First-principles data

(10-10) surface of α-quartz SiO2 bearing 7.6 vicinal silanols per nm², band of the Si-O stretch of OH bonded to Si (mixed with the motion of the slab's own bonds; bend of OH bonded to Si; the 2nd highest in wavenumber of 3 such; 2 modes per cell) at the reacting site after the step O-H* + HfCl4 → O-HfCl3* + HCl, cell area 1.3 nm² by rev-vdW-DF2 (remark: not checked against measurements; the product may have lower forms; less sure, as it couples to atoms that were held) => out-of-plane IR intensity per cell 95 km/mol